Calculated properties

Within RPBE//rev-vdW-DF2, cyclo-C(CHCH2)CHCHCHCH adsorbed on Co(0001) (remark: the same calculation in rev-vdW-DF2 missed its lab check) is found to have an E_form using CH4 gas and H2 gas as references of 8.81 eV.
a single F-for-O substitution in an amorphous oxide with cation composition In:Ga:Zn = 3:1:2 (O site originally coordinated by Ga (1.90 Å) and two In (2.04, 2.20 Å), EF at the CBM, referenced to ½F2 and ½O2) was studied in HISS (remark: a learned potential made the glass; not checked against measurements; one site in one model), where its E_f (q = +1) equals -1.15 eV and its E_f (q = -1) equals 0.28 eV.